Computed values

With hybrid DFT (HSE06), we obtain for F substituting for O (5-fold site) in Na2AuCoO4 [Amm2] (1 in 16) (remark: not the ground state) a theoretical widest band gap in the vicinity of the Fermi level of 2.805 eV, a theoretical energy gap between occupied and unoccupied states of 2.805 eV, a total magnetic moment per cell of 9 μ_B and a largest local spin magnetic moment μ_spin of 2.560 μ_B.
With DFT (PBEsol), we obtain for TlGaSe2 (100) [I4/mcm] (film 8.0 angstroms in thickness) a CBM depth below vacuum of 4.92 eV.
Calculations on Si_Cl^0 (site 1 of 2) in SiCl2 [Pnma] (24-atom simulation cell) with PBEsol+SOC yield a total magnetic moment per cell of 1.004 μ_B, a largest local spin magnetic moment μ_spin of 0.250 μ_B and a largest orbital moment magnitude on any atom of 0.000 μ_B.
With DFT (PBEsol), we obtain for V_O^0 in cubic perovskite SrFeO3 (35-atom simulation cell) a density of electronic states g(E) within roughly 0.4 eV on either side of the Fermi level of 0.291 states/eV per atom, a degree of spin polarisation around E_F of -39.18 %, a total magnetic moment per cell of 23.72 μ_B and a largest local spin magnetic moment μ_spin of 2.798 μ_B.
With SOGGA, we obtain for MgNi5 (100) [Cmmm] (film 10.7 angstroms in thickness) a work function Φ of 4.46 eV.
Calculations on Li_Cd in CdHgSeTe [R3m] (with 25% lithium) with SOGGA yield a theoretical energy gap between occupied and unoccupied states of 0.000 eV.
With MS-PBEl, we obtain for a neutral C interstitial in PtNi5Al6 [Cmmm] (36-atom cell) a density of electronic states g(E) within roughly 0.4 eV on either side of the Fermi level of 0.362 states/eV per atom.
With DFT-LDA, we obtain for a sheet of Ca2MnI6 [P-31m] (2 layers) a CBM depth below vacuum of 4.19 eV.
With hybrid DFT (HSE06), we obtain for a neutral O interstitial in Ta2CoAl3 [P63/mmc] (36-atom cell, from the pure elements) (remark: doubtful: it includes the strain energy of another functional's geometry) a formation energy of -1.74 eV.
With r²SCAN+D3(BJ)-ATM, we obtain for a neutral Zr vacancy (site 1 of 2) in Zr3In [I4/mmm] (36-atom cell, Zr-rich) (remark: doubtful: it includes the strain energy of another functional's geometry) a formation energy of 2.48 eV.
With hybrid DFT (HSE06), we obtain for V_Mo^0 (6-fold site) in ZrMoN2 [P31m] (relative to the pure elements, supercell of 36 atoms) (remark: doubtful: it includes the strain energy of another functional's geometry) a formation energy of 4.45 eV.
Calculations on Ta substituting for Ti in TiZn [P4/mmm] (1 in 16) with DFT (r2SCAN) yield a density of electronic states g(E) within roughly 0.4 eV on either side of the Fermi level of 0.909 states/eV per atom.
Calculations on the (100) surface of NdRu2Ge2 [I4/mmm] (8.4 Å film) with DFT (r2SCAN) yield a density of electronic states g(E) within roughly 0.2 eV on either side of the Fermi level of 0.835 states/eV per atom.
Calculations on the (010) surface of Pd5NiGeSi2 [Amm2] (5.6 Å film) with DFT (PBEsol) yield a work function Φ of 4.78 eV.
Calculations on the (110) surface of Nb2Te [C2/m] (10.2 Å film) with DFT (PBEsol) yield a theoretical E_gap of 0.00 eV.
With SG4, we obtain for Ga_Al in Sc3Pt2Al [C2/m] (1 out of 6) a density of electronic states g(E) within roughly 0.4 eV on either side of the Fermi level of 0.626 states/eV per atom.
With DFT (PBEsol), we obtain for Ba2RuIrGa6 [Fm-3m] a density of electronic states g(E) within roughly 0.4 eV on either side of the Fermi level of 0.368 states/eV per atom.
With hybrid DFT (HSE06), we obtain for TaPt (001) [Pmma] (film 9.9 angstroms in thickness) a theoretical E_gap of 0.00 eV. When bulk TaPt (phase not stated) is measured, the band gap is 0 eV (a metal, no gap).
Calculations on zinc-blende MgTe with DFT (PBEsol) yield an electron effective mass m* of 0.16 m_e.
Calculations on a neutral Co-on-Si antisite (site 4 of 4) in Co3NiSi8 [C2/m] (36-atom cell) with DFT (PBEsol) yield a density of electronic states g(E) within roughly 0.4 eV on either side of the Fermi level of 0.355 states/eV per atom and a degree of spin polarisation around E_F of -3.47 %.
With DFT (r2SCAN), we obtain for MgIn2Se2Te2 [C2] an E_f of -0.77 eV/atom.
With PBEsol+U, we obtain for Sr3HfFeRuO9 [P3m1] a net spin moment of 0.33 μB per atom.
Calculations on a neutral B-on-Ga antisite in Mo2GaB [P63/mmc] (32-atom cell) with DFT (PBEsol) yield a density of electronic states g(E) within roughly 0.4 eV on either side of the Fermi level of 0.515 states/eV per atom.
With GW (G0W0 from HSE06), we obtain for ordered Cd0.125Zn0.875O [Pmm2] a theoretical widest band gap in the vicinity of the Fermi level of 2.482 eV and a theoretical energy gap between occupied and unoccupied states of 2.482 eV.
With hybrid DFT (HSE06), we obtain for the (001) surface of Ni2B [Pnma] (6.2 Å film) a density of electronic states g(E) within roughly 0.2 eV on either side of the Fermi level of 0.298 states/eV per atom.
Calculations on Ba2Se3 (010) [P-1] (film 9.8 angstroms in thickness) with hybrid DFT (HSE06) yield a specific surface energy of 0.38 J/m^2.
With hybrid DFT (HSE06), we obtain for a neutral Te-on-Hg antisite in Cd2HgTe3 [P-4m2] (24-atom cell, from the pure elements) (remark: doubtful: it includes the strain energy of another functional's geometry) a formation energy of 1.82 eV.
With MS-PBEl, we obtain for ZrIrCoZn (110) [F-43m] (film 8.7 angstroms in thickness) a work function Φ of 4.15 eV.
Calculations on Rh_Al^0 in Rh3Al [P4/mbm] (32-atom simulation cell, Al-rich chemical potentials) with DFT (PBEsol) yield a formation energy of 3.17 eV.
With DFT (r2SCAN), we obtain for Ba4N2HBr (11-20) [R-3m] (film 4.0 angstroms in thickness) a film thickness measured between the outermost atomic centers of 2.612 Å and a minimum distance between any two atoms of 2.471 Å.
With DFT (PBEsol), we obtain for Mo3N2 (10-11) [R-3c] (film 4.2 angstroms in thickness) a specific surface energy of 2.29 J/m^2.
Calculations on Zn_Ga in Sc5Ga2Te [Fmmm] (1 out of 8) with hybrid DFT (HSE06) yield a density of electronic states g(E) within roughly 0.4 eV on either side of the Fermi level of 0.681 states/eV per atom.